First-principles data

ordered GaP0.75As0.125Sb0.125 (space group No. 38) by r2SCAN => formation energy from the elements -0.4 eV/atom
B2Co8NiSi4 (space group No. 121), neutral boron-site vacancy, 30-atom cell by HSEsol => density of states N(E) averaged over approximately E_F ± 0.4 eV 0.423 states/eV per atom
Au2Ga4Sc3 (space group No. 12), germanium substituting for gallium (next to 1 Au and 2 Ga), 1 in 16 by BEEF-vdW => density of states N(E) averaged over approximately E_F ± 0.4 eV 0.497 states/eV per atom
Ni5Cu2Au2 (space group Immm) by WC => magnetic moment per atom 0.2 Bohr magnetons per atom
ordered Ga0.5Al0.5As0.5Sb0.5 (space group No. 25), (100) slab, 14.6 Å film by HISS (remark: doubtful: it includes the strain energy of another functional's geometry) => surface energy γ 0.7 J/m^2
HfS3SeSn (space group No. 156), antimony substituting for sulfur (site 4 of 6), 1 in 18 by optB88-vdW (remark: doubtful: the moment doesn't fit the electron count, so bands are partly filled on this k-mesh) => cell spin magnetic moment 0.750 μ_B, maximum atom-resolved spin moment 0.125 μ_B
AsInSeZn (space group No. 160), (11-20) slab, 4.2 Å film by r2SCAN => EA 3.4 eV
ordered HgS0.25Te0.75 (space group No. 115), silver substituting for mercury (next to 4 Te), 1 in 16 by r2SCAN (remark: doubtful: the moment doesn't fit the electron count, so bands are partly filled on this k-mesh) => cell spin magnetic moment 0.511 μ_B, maximum atom-resolved spin moment 0.065 μ_B
CuScSe2 (space group No. 156) by PBEsol => calculated largest eigenvalue gap in the neighborhood of the Fermi level 0.533 eV, calculated HOMO-LUMO gap 0.533 eV
Ge2PdSrZn (space group No. 119) by BEEF-vdW => density of states N(E) averaged over approximately E_F ± 0.4 eV 0.338 states/eV per atom
AsCa2I (space group No. 166), (11-20) slab, 8.7 Å film by CHGNet 0.3.0+D3(BJ) (machine-learned potential) => surface energy γ 0.8 J/m^2
Co3Ir5 (space group No. 65), neutral cobalt on the iridium site (site 1 of 3), 32-atom cell by r2SCAN+rVV10 => density of states N(E) averaged over approximately E_F ± 0.4 eV 1.129 states/eV per atom, spin polarization near the Fermi level -16.65 %, cell spin magnetic moment 31.64 μ_B, maximum atom-resolved spin moment 2.026 μ_B
AsCs2Tl (space group No. 38) by PBEsol => lowest zone-center optical phonon frequency (negative if imaginary) 33.67 cm^-1
Au5Al, (10-10) film, about 13 Å thick ({11-20} on the underlying hexagonal axes) by r2SCAN (remark: doubtful) => E_vac − E_F 5.0 eV
N2TiW (space group No. 156), oxygen substituting for nitrogen (next to 1 Ti and 3 W), 25% O by r2SCAN => cell parameter a 3.022 Å, cell parameter along the c axis 12.05 Å, average bond length at the dopant site (4 nearest neighbors) 2.152 Å, ΔV_atom/V_atom -0.290 %
ordered Mg0.25Cd0.25Zn0.5O (space group No. 121), neutral magnesium on the zinc site, 32-atom cell by SCAN => calculated largest eigenvalue gap in the neighborhood of the Fermi level 1.395 eV, calculated HOMO-LUMO gap 1.395 eV
YHfNi2Al4 (space group Amm2), (010) surface, 4.1 Å film by HSE06 => calculated bandgap energy 0.0 eV
tetragonal zircon bismuth vanadate (space group No. 141), ruthenium substituting for bismuth, 1 in 6 by r2SCAN => cell spin magnetic moment 5 μ_B, maximum atom-resolved spin moment 3.695 μ_B
LaSc5Zn4 (space group No. 123), (101) slab, 9.8 Å film by r2SCAN+SOC (remark: doubtful: it includes the strain energy of another functional's geometry) => surface energy γ 1.4 J/m^2
CoAg2Cu (space group P3m1), Cd substituting for Cu (next to 3 Ag, 3 Co and 6 Cu), 8.33% Cd by PBEsol+DMFT (remark: doubtful: the cells may differ in a second way, such as a distortion that only some of them made, so their differences needn't come from the stated change) => largest lasting magnetic moment of any d shell in the paramagnetic regime 1.563 μ_B
Sc8RuCu2 (space group C2/m) by PET-OMAD-S (machine-learned potential) => arithmetic mean of the Voigt and Reuss shear moduli 36.20 GPa, polycrystalline Young's modulus (Hill) 93.86 GPa, isotropic Poisson ratio (VRH) 0.296, polycrystalline longitudinal sound velocity 5.248 km s⁻¹, isotropic aggregate V_S 2.823 km s⁻¹, Debye temperature from elastic wave velocities 348.4 K
MnFe3CoPd2Ni (space group C2/m) by HISS => calculated bandgap energy 0.0 eV
Ru6V5Zn (space group No. 65) by SG4 (remark: doubtful: it includes the strain energy of another functional's geometry) => formation energy from the elements -0.3 eV/atom
Ga4Ni3Sr3 (space group No. 160), (11-20) slab, 10.3 Å film by HSE06 (remark: doubtful: it includes the strain energy of another functional's geometry) => surface energy γ 1.0 J/m^2